Simulation summary

Li4CuTeO6 (C2/m) by DFT-r2SCAN → ρ_calc 4.39 g/cm^3, cohesive energy E_c 4.18 eV/atom
LiLaO2 (P3m1) by r²SCAN+rVV10 → ρ_calc 4.78 g/cm^3, formation energy with respect to competing phases 169 meV/atom, cohesive energy E_c 5.81 eV/atom
YB6C2 (Cmmm) by DFT-r2SCAN → ρ_calc 3.30 g/cm^3, formation energy with respect to competing phases 156 meV/atom, cohesive energy E_c 6.52 eV/atom, Fermi-level density of states 0.17 per eV per atom
NbOCl3 (P-421m) by r²SCAN+rVV10 → ρ_calc 3.14 g/cm^3, formation energy with respect to competing phases -20 meV/atom, cohesive energy E_c 4.69 eV/atom; vs experiment: NbOCl3 (P42/mnm): density 3.05 g/cm³